compound	space group	measured	functional	result
anti-Ruddlesden-Popper Ca4Sb2O	I4/mmm	-	r2SCAN meta-GGA	formation energy -1.86 eV/atom
BaGeO2(SO4)	P21	-	r2SCAN meta-GGA	volume 13.9 Å³/atom
K2SnTe3	Cmce	-	r2SCAN meta-GGA	formation energy -0.84 eV/atom
Cu2Sb	P4/nmm	formation enthalpy -12.6 kJ/mol (298 K)	r2SCAN meta-GGA	formation energy 0.03 eV/atom
Mn3Ti2TcO9	P3c1	-	r²SCAN+U	formation energy -2.48 eV/atom
CoSnF4	P21/c	-	r²SCAN+U+rVV10	largest atomic moment 2.63 μB; magnetisation 0.00 T; lead of parallel spins over the best other order -10.2 meV per magnetic atom
Co4NiIr5	P2/c	-	r2SCAN meta-GGA	volume 12.7 Å³/atom
Cu4SnO4	Immm	-	r²SCAN+rVV10	net magnetic moment 0.00 μB/atom